Simulation summary

formula, space group, case, functional, remark, result
HfSiO4, "I41/amd, #141", "migration of the Fe interstitial, path: the lowest for long-range travel along one line, charge +3", hybrid DFT (HSE06), the supercell may bias an open shell's anisotropy; not checked against measurements, strain derivative of the migration barrier for biaxial strain in the (001) plane (tensile positive) -56 meV/%; strain derivative of the migration barrier for uniaxial stress along [100] (tensile strain positive) -27 meV/%
θ-Al2O3, "C2/m, #12", "migration of the Mn interstitial, path: the lowest for long-range travel along one line, charge +2", hybrid DFT (HSE06), the supercell may bias an open shell's anisotropy; not checked against measurements, strain derivative of the migration barrier for biaxial strain in the (001) plane (tensile positive) -96 meV/%; strain derivative of the migration barrier for uniaxial stress along [100] (tensile strain positive) -6 meV/%
rutile SnO2, P42/mnm, "N migration by the interstitial mechanism, path: the lowest for long-range travel along one line, charge +1", DFT-PBEsol, a change of spin could lower the barrier; a rival form or path lies close; the supercell may bias an open shell's anisotropy; not checked against measurements, "strain derivative of the migration barrier for biaxial strain in the (001) plane (tensile positive) 10 meV/%; min. dE_m/dε over orientations (uniaxial stress ∥ [100], tensile ε > 0) -5 meV/%; max. dE_m/dε over orientations (uniaxial stress ∥ [100], tensile ε > 0) 9 meV/%"